Computed values

Q: What does transition-state theory on r²SCAN+rVV10 give for the reaction La-O + NH3 → La-NH2 + H-O of one molecule with one La-O bond in La₂O₃ glass (for a single typical 2.36 Å bond, target La 6-fold coordinated by O, leaving O 4-fold by La at 100°, 120° and 133° to the bond) (remark: not checked against measurements; a learned potential made the glass; other bonds change too; the search is unsure in glasses with a metal; the attacked bond doesn't fully break; a higher saddle may lie on the way; no tunnelling or back reaction)?
A: The base-10 logarithm of the per-bond reaction rate in s⁻¹ under equilibrium with the gas phase (p = 1 bar, T = 400 °C) is -2.5 and the base-10 logarithm of the per-bond reaction rate in s⁻¹ under equilibrium with the gas phase (p = 1 bar, T = 900 °C) is 0.7.

Q: What does transition-state theory on r²SCAN+rVV10 give for the reaction Si-O + CH3OH → Si-OCH3 + H-O of one molecule with one Si-O bond in Si₂N₂O glass (scission of a representative 1.64 Å bond, with 1 O and 3 N around the attacked silicon and 2 Si subtending 128° at the leaving oxygen) (remark: not checked against measurements; a learned potential made the glass; other bonds change too; may be several orders of magnitude too high; the attacked bond doesn't fully break; no tunnelling or back reaction)?
A: The base-10 logarithm of the per-bond reaction rate in s⁻¹ under equilibrium with the gas phase (p = 1 bar, T = 25 °C) is -54.1.

Q: What does transition-state theory on r²SCAN+rVV10 give for the reaction Nb-O + NH3 → Nb-NH2 + H-O of one molecule with one Nb-O bond in Nb₂O₅ glass (one scissile bond of 3.39 Å selected for a low-lying transition state, with 5 O around the target Nb and 2 Nb around the leaving O, whose other bonds are at 113° and 134° to it) (remark: not checked against measurements; a learned potential made the glass; other bonds change too; the search is unsure in glasses with a metal; the attacked bond doesn't fully break; counted from a lower form of the glass; no tunnelling or back reaction)?
A: The base-10 logarithm of the per-bond reaction rate in s⁻¹ under equilibrium with the gas phase (p = 1 bar, T = 400 °C) is 5.3 and the base-10 logarithm of the per-bond reaction rate in s⁻¹ under equilibrium with the gas phase (p = 1 bar, T = 900 °C) is 5.2.

Q: What does transition-state theory on r²SCAN+rVV10 give for the reaction Si-O + HCl → Si-Cl + H-O of one molecule with one Si-O bond in La₂Si₂O₇ glass (at one typical 1.69 Å bond of the attacked SiO4 unit, leaving O shared by 2 Si and 1 La, its other bonds at 90° and 135° to this one) (remark: not checked against measurements; a learned potential made the glass; other bonds change too; the search is unsure in glasses with a metal; the highest of 3 saddles; leaves out any barrier to the bond's final parting; includes a lasting rearrangement of the glass; no tunnelling or back reaction)?
A: The base-10 logarithm of the per-bond reaction rate in s⁻¹ under equilibrium with the gas phase (p = 1 bar, T = 400 °C) is -19.5 and the base-10 logarithm of the per-bond reaction rate in s⁻¹ under equilibrium with the gas phase (p = 1 bar, T = 900 °C) is -8.8.

Q: What does transition-state theory on r²SCAN+rVV10 give for the reaction Hf-N + H2 → Hf-H + H-N of one molecule with one Hf-N bond in amorphous Hf2Si2O5N2 (at one 2.22 Å bond picked as typical, with the attacked Hf bonded to 3 O and 4 N, and the leaving N to 4 Hf at angles of 94°, 112° and 113° to the bond) (remark: not checked against measurements; a learned potential made the glass; other bonds change too; the search is unsure in glasses with a metal; the attacked bond doesn't fully break; includes a lasting rearrangement of the glass; no tunnelling or back reaction)?
A: The base-10 logarithm of the per-bond reaction rate in s⁻¹ under equilibrium with the gas phase (p = 1 bar, T = 400 °C) is -6.9 and the base-10 logarithm of the per-bond reaction rate in s⁻¹ under equilibrium with the gas phase (p = 1 bar, T = 900 °C) is -1.2.

Q: What does transition-state theory on r²SCAN+rVV10 give for the reaction Si-O + NH3 → Si-NH2 + H-O of one molecule with one Si-O bond in ZrSiO₄ glass (at a typical Si–O–Si linkage of 120°, breaking bond 1.64 Å, target Si bonded to 4 O, leaving O to 2 Si) (remark: not checked against measurements; a learned potential made the glass; other bonds change too; may be several orders of magnitude too high; the search is unsure in glasses with a metal; the highest of 2 saddles; no tunnelling or back reaction)?
A: The base-10 logarithm of the per-bond reaction rate in s⁻¹ under equilibrium with the gas phase (p = 1 bar, T = 25 °C) is -29.6.

Q: What does transition-state theory on r²SCAN+rVV10 give for the reaction Zn-O + H2 → Zn-H + H-O of one molecule with one Zn-O bond in ZnSnO₃ glass (at one 2.07 Å bond chosen for a low-energy saddle point, where the Zn under attack has 4 O neighbours and the leaving O has 3 Zn and 1 Sn, its other bonds lying at 97°, 111° and 125° to this one) (remark: not checked against measurements; a learned potential made the glass; other bonds change too; may be several orders of magnitude too high; the search is unsure in glasses with a metal; reducing the cations instead may be far more favourable; includes a lasting rearrangement of the glass; no tunnelling or back reaction)?
A: The base-10 logarithm of the per-bond reaction rate in s⁻¹ under equilibrium with the gas phase (p = 1 bar, T = 25 °C) is -7.3.

Task: estimate the transition-state theory on r²SCAN+rVV10 result for the reaction Sn-O + NH3 → Sn-NH2 + H-O of one molecule with one Sn-O bond in SnO₂ glass (for a single typical 2.12 Å bond, target Sn 6-fold coordinated by O, leaving O 4-fold by Sn at 95°, 100° and 117° to the bond) (remark: not checked against measurements; a learned potential made the glass; other bonds change too; may be several orders of magnitude too high; the search is unsure in glasses with a metal; no tunnelling or back reaction).
Answer: base-10 logarithm of the per-bond reaction rate in s⁻¹ under equilibrium with the gas phase (p = 1 bar, T = 25 °C) -40.7

Task: estimate the transition-state theory on r²SCAN+rVV10 result for the reaction Si-H + HCl → Si-Cl + H2 of one molecule with one Si-H bond in hydrogenated amorphous Si network (H₁₂Si₁₀₈) in which 10% of the atoms are H (single Si–H bond (1.49 Å) chosen for a low TS energy, attacked Si with neighbours H at 1.49, Si at 2.34, Si at 2.36, Si at 2.37 Å, leaving H with 1 Si neighbours) (remark: not checked against measurements; a learned potential made the glass; other bonds change too; some cells of the glass have a lower form; may be several orders of magnitude too high; the highest of 3 saddles; a higher saddle may lie on the way; no tunnelling or back reaction).
Answer: base-10 logarithm of the per-bond reaction rate in s⁻¹ under equilibrium with the gas phase (p = 1 bar, T = 25 °C) -7.9

Task: estimate the transition-state theory on r²SCAN+rVV10 result for the reaction Ga-O + NH3 → Ga-NH2 + H-O of one molecule with one Ga-O bond in amorphous InGaZnO4 (at one 1.84 Å bond picked as typical, with the attacked Ga bonded to 4 O, and the leaving O to 2 Ga and 1 Zn at angles of 115° and 122° to the bond) (remark: not checked against measurements; a learned potential made the glass; other bonds change too; may be several orders of magnitude too high; the search is unsure in glasses with a metal; the attacked bond doesn't fully break; includes a lasting rearrangement of the glass; no tunnelling or back reaction).
Answer: base-10 logarithm of the per-bond reaction rate in s⁻¹ under equilibrium with the gas phase (p = 1 bar, T = 25 °C) -28.7